## calcium diselenite (CaSe2O5) [C2/c], (001) surface plane, t_film = 10.7 Å
r2SCAN+D3(BJ) results
E_surf: 0.4 J m⁻²

## Mg2SeTe [R-3m]
DFT-PBEsol results
frequency of the lowest Γ-point optical mode (negative values denote imaginary frequencies): 79.03 cm⁻¹